DFT results

## InGeTe2 (No. 166)
PBEsol results
lowest ω_opt(Γ) (< 0 if imaginary): 69.13 cm⁻¹
phonon contribution to the basal-plane electrical resistivity at 300 K: 40.08 uOhm cm
phonon contribution to the c-axis resistivity at 300 K: 36.78 uOhm cm
EPC constant λ: 0.870
electron mean free path (EMFP) at 300 K: 4.217 nm

## Ta2TiWC3 (R3m)
PBEsol results
lowest ω_opt(Γ) (< 0 if imaginary): 63.64 cm⁻¹
phonon contribution to the basal-plane electrical resistivity at 300 K: 82.94 uOhm cm
phonon contribution to the c-axis resistivity at 300 K: 60.55 uOhm cm
EPC constant λ: 1.046
electron mean free path (EMFP) at 300 K: 2.055 nm